First-principles data

| Crystal | Case | Theory | Remark | Result |
|---|---|---|---|---|
| clean Ru(0001) | reaction Ru(EtCp)2 → C14H17Ru* + H* (by C-H scission; Ru(EtCp)2 = bis(ethylcyclopentadienyl)ruthenium) at a full inhibitor layer of phenylphosphonic acid (bound by PhPO3H2 → PC6H6O3* + ½ H2; 1.9 per nm²), 1.57 nm² cell | optB88-vdW//r2SCAN+rVV10 | not checked against measurements | transition-state energy (relative to the separated reactants) 0.87 eV; activation barrier (from the adsorbed state) 2.12 eV; shift of the transition-state energy by the inhibitor (inhibited less uninhibited surface, each at its best site) 2.55 eV; reaction energy (from the separated reactants to the adsorbed products) 0.56 eV |
| bare TiN(100) | reaction [CH3O3S]* + Ru(tmm)(CO)3 → [CH3O3S]Ru(tmm)(CO)2* + CO (Ru(tmm)(CO)3 = tricarbonyl(trimethylenemethane)ruthenium) at a full inhibitor layer of methanesulfonic acid (bound by MeSO3H → CH3SO3* + ½ H2; 5.6 per nm²), 1.78 nm² cell | r2SCAN+rVV10 | not checked against measurements | transition-state energy (relative to the separated reactants) 1.48 eV; reaction energy (from the separated reactants to the adsorbed products) 1.18 eV; reaction energy (from the separated reactants to the separated products) 1.33 eV |
| amorphous HfO2 with 6.7×10¹⁴ OH/cm² | reaction O-H* + Hf(MeCp)2Me(OMe) → O-Hf(MeCp)2(OMe)* + CH4 (Hf(MeCp)2Me(OMe) = methoxo(methyl)bis(methylcyclopentadienyl)hafnium) at a full inhibitor layer of ethanol (bound by EtOH + OH* → C2H5O* + H2O; 5.9 per nm²), 1.19 nm² cell | rev-vdW-DF2//r2SCAN+rVV10 | not checked against measurements; a higher saddle may lie on the way; a surface atom is drawn up, over an unknown barrier; an unconfirmed saddle; one patch of a glass that a learned potential made | transition-state energy (relative to the separated reactants) 2.57 eV; activation barrier (from the adsorbed state) 3.28 eV; shift of the transition-state energy by the inhibitor (inhibited less uninhibited surface, each at its best site) 2.97 eV |
| dehydrated surface of amorphous SiO2 bearing strained, exposed Si centers and 1.4 free OH groups per square nanometer | reaction Ru(tmm)(CO)3 → Ru(tmm)(CO)2* + CO (Ru(tmm)(CO)3 = tricarbonyl(trimethylenemethane)ruthenium) at a full inhibitor layer of (dimethylamino)trimethylsilane (bound by SiMe3(NMe2) → SiC3H9* + C2H6N*; 0.7 per nm²), 1.45 nm² cell | optB88-vdW//r2SCAN+rVV10 | not checked against measurements; one patch of a glass that a learned potential made; the slab has a lower form | transition-state energy (relative to the separated reactants) 0.56 eV; activation barrier (from the adsorbed state) 1.50 eV; shift of the transition-state energy by the inhibitor (inhibited less uninhibited surface, each at its best site) -0.42 eV; reaction energy (from the separated reactants to the adsorbed products) 0.35 eV; reaction energy (from the separated reactants to the separated products) 0.62 eV |